HSE06 run on an In dangling bond (backed by two P and one O) with added OH near the interface of Al2O3 on In-terminated InP(001), 0.3 Å into the InP from interface 2, the lower cation-terminated (001) face of InP against Al2O3 (remark: one site in one model; the site was built around H, so may be tight; a lower structure may be missing; the passivant also bonds to other atoms; not checked against measurements) finished: binding energy of OH at the defect relative to a free OH radical (positive if bound), same charge 0 before and after = 4.16 eV